* orthorhombic Zr4Mo4Al3Ga (space group Amm2, orthorhombic), (001) plane strained biaxially by +1.2%: r2SCAN meta-GGA longest Ga bond length in the first coordination shell 2.865 angstrom, εzz (z normal to the (001) plane) -0.666 %
* orthorhombic TiV2Ga3 (space group Cmmm, orthorhombic): r2SCAN meta-GGA longest Ga bond length in the first coordination shell 2.794 angstrom
* orthorhombic gallium sesquioxide (Ga2O3) (space group Pbcn, orthorhombic), (010) plane strained biaxially by +0.5%: HSE06 hybrid DFT longest Ga bond length in the first coordination shell 2.143 angstrom, εzz (z normal to the (010) plane) -0.362 %
* InGaSSe (space group Cm), -2.25% biaxial strain in the (001) plane: r2SCAN+D3(BJ) longest Ga bond length in the first coordination shell 2.593 angstrom, εzz (z normal to the (001) plane) 5.784 %
* Ga4AlP4As (space group Imm2), +1.6% biaxial strain in the (010) plane: r2SCAN meta-GGA longest Ga bond length in the first coordination shell 2.453 angstrom, εzz (z normal to the (010) plane) -0.778 %
* orthorhombic InGa3N4 (space group Pmm2, orthorhombic), P = 16 GPa: r2SCAN meta-GGA longest Ga bond length in the first coordination shell 1.932 angstrom, volumetric change -7.321 %
* wolframite-type gallium orthotantalate (space group P2/c, monoclinic), -1% uniaxial deformation along [100]: r2SCAN meta-GGA longest Ga bond length in the first coordination shell 2.038 angstrom, strain averaged over the two transverse directions 0.360 %
* orthorhombic RuGa2 (space group Fddd, orthorhombic): r2SCAN meta-GGA longest Ga bond length in the first coordination shell 2.775 angstrom
* Li3Sc3Ag3Al2Ga (space group Imm2), -0.5% biaxial strain in the (001) plane: r2SCAN meta-GGA longest Ga bond length in the first coordination shell 2.812 angstrom, εzz (z normal to the (001) plane) 0.548 %
* orthorhombic Mn4GaAl (space group Cmmm, orthorhombic), (001) plane strained biaxially by -1.2%: r2SCAN meta-GGA longest Ga bond length in the first coordination shell 2.812 angstrom, εzz (z normal to the (001) plane) 0.781 %
* orthorhombic GaAl4N5 (space group Immm, orthorhombic), P = 3 GPa: r2SCAN meta-GGA longest Ga bond length in the first coordination shell 2.075 angstrom, volumetric change -1.071 %
* InGaPSb (space group Pmm2), +2% biaxial strain in the (100) plane: r2SCAN meta-GGA longest Ga bond length in the first coordination shell 2.664 angstrom, εzz (z normal to the (100) plane) -1.116 %
* orthorhombic GaInNAs (space group Pmn21, orthorhombic), (001) plane strained biaxially by -2%: r2SCAN meta-GGA longest Ga bond length in the first coordination shell 1.932 angstrom, εzz (z normal to the (001) plane) 2.197 %
* monoclinic Fe2Al3Ga (space group C2, monoclinic), (001) plane strained biaxially by +1%: r2SCAN meta-GGA longest Ga bond length in the first coordination shell 2.721 angstrom, εzz (z normal to the (001) plane) -0.470 %
* BaAlGaSe4 (space group Ama2): r2SCAN meta-GGA longest Ga bond length in the first coordination shell 2.446 angstrom
* orthorhombic Rh3Pd3Zn3InGa2 (space group Cmm2, orthorhombic), P = 4 GPa: r2SCAN meta-GGA longest Ga bond length in the first coordination shell 3.088 angstrom, volumetric change -2.157 %
* monoclinic gallium orthoniobate (GaNbO4) (space group C2/m, monoclinic), (010) plane strained biaxially by +1.5%: HSE06 hybrid DFT longest Ga bond length in the first coordination shell 2.160 angstrom, εzz (z normal to the (010) plane) -1.205 %
* V10InGa (space group C2/m), +1% biaxial strain in the (100) plane: r2SCAN meta-GGA longest Ga bond length in the first coordination shell 3.128 angstrom, εzz (z normal to the (100) plane) -0.882 %
* orthorhombic Ba2Au4ZnGaIn2 (space group C222, orthorhombic), (001) plane strained biaxially by +1%: r2SCAN meta-GGA longest Ga bond length in the first coordination shell 2.737 angstrom, εzz (z normal to the (001) plane) -1.710 %
* monoclinic AgGaSeTe (space group Cc, monoclinic), P = 3 GPa: HSE06 hybrid DFT longest Ga bond length in the first coordination shell 2.591 angstrom, volumetric change -5.236 %
* monoclinic La4AlGa3 (space group Cm, monoclinic), (001) plane strained biaxially by -1%: r2SCAN meta-GGA longest Ga bond length in the first coordination shell 2.618 angstrom, εzz (z normal to the (001) plane) 0.840 %
* orthorhombic InGa3AsBi3 (space group Amm2, orthorhombic), (001) plane strained biaxially by -0.5%: r2SCAN meta-GGA longest Ga bond length in the first coordination shell 2.779 angstrom, εzz (z normal to the (001) plane) 0.493 %
* monoclinic CuCdGaS3 (space group Cm, monoclinic), (001) plane strained biaxially by +3%: r2SCAN meta-GGA longest Ga bond length in the first coordination shell 2.391 angstrom, εzz (z normal to the (001) plane) -3.322 %
* orthorhombic InGa2P2Sb (space group Imm2, orthorhombic), -0.75% uniaxial deformation along [010]: HSE06 hybrid DFT longest Ga bond length in the first coordination shell 2.594 angstrom, strain averaged over the two transverse directions 0.180 %
* ScIrGa2 (space group Cmcm), +1.5% uniaxial strain along [010]: r2SCAN meta-GGA longest Ga bond length in the first coordination shell 3.245 angstrom, strain averaged over the two transverse directions -0.532 %
* orthorhombic GaAl3P2As2 (space group Amm2, orthorhombic): r2SCAN meta-GGA longest Ga bond length in the first coordination shell 2.443 angstrom
* orthorhombic GaAlB2N4 (space group Amm2, orthorhombic), (001) plane strained biaxially by -1.5%: r2SCAN meta-GGA longest Ga bond length in the first coordination shell 1.883 angstrom, εzz (z normal to the (001) plane) 0.976 %
* α′-digallium trisulfide (space group Cc, monoclinic), (001) biaxial strain, ε∥ = +2.4%, ε⊥ = 0: r2SCAN meta-GGA longest Ga bond length in the first coordination shell 2.355 angstrom
* orthorhombic Fe5Ga (space group Cmmm, orthorhombic), (001) plane strained biaxially by +1.6%: r2SCAN meta-GGA longest Ga bond length in the first coordination shell 2.989 angstrom, εzz (z normal to the (001) plane) -2.510 %
* In2Ga3P2As3 (space group Imm2), +2% biaxial strain in the (001) plane: HSE06 hybrid DFT longest Ga bond length in the first coordination shell 2.493 angstrom, εzz (z normal to the (001) plane) -1.869 %
* monoclinic InGaSSe2 (space group Cc, monoclinic), (010) plane strained biaxially by -1%: r2SCAN meta-GGA longest Ga bond length in the first coordination shell 2.454 angstrom, εzz (z normal to the (010) plane) 0.382 %
* monoclinic HgGa2S2Se2 (space group C2, monoclinic): r2SCAN meta-GGA longest Ga bond length in the first coordination shell 2.420 angstrom